First-principles data

compound; space group; case; method; minimum distance between the two iron atoms [Å]
trigonal Co19Fe2Pd9; P321; far configuration; r2SCAN; 5.080
Cd25Fe2S27; I4mm; middle pair; r2SCAN; 5.863
monoclinic FeRu8Sc6Sn3; Cm; near configuration; r2SCAN; 3.060